Ag2GeHgTe4 (space group I-4, No. 82), (110) slab, top layer AgGeTe2, then Te, from the bulk band edges by r2SCAN+rVV10 => ionization potential 4.9 eV
CrNbV (space group Imma, No. 74), (011) slab, top layer Nb, then V by r²SCAN => vacuum work function 4.1 eV
H3NO6Sr2 (space group P-62m, No. 189), Li_i defect, host decomposition products as atomic reservoirs by r2SCAN with HSE06 band edges => ΔE_f(q = +1) with the Fermi energy at the VBM -1.16 eV, ΔE_f(q = 0) with the Fermi energy at the VBM 1.65 eV
ClO3SmTi (space group C2/m, No. 12), (001) slab, top layer Cl, then Sm, from the bulk band edges by r²SCAN (remark: 4f levels left out) => electron affinity χ 3.9 eV
BaCuSi2P3 (space group P21/m), (10-2) surface, ending in BaCu over Si2P by r²SCAN => surface energy γ 0.6 J m⁻²
YbCd (space group Pm-3m), (100) surface, ending in Cd over Yb by r²SCAN => vacuum work function 3.8 eV
F8MgZn3 (space group Cm, No. 8), (110) slab, top layer F, then F and Mg, from the bulk band edges by r²SCAN => ionization potential 8.2 eV
BCo4Y (space group P6/mmm, No. 191), (10-10) slab, top layer CoB, then 4 Co by r²SCAN => vacuum work function 5.1 eV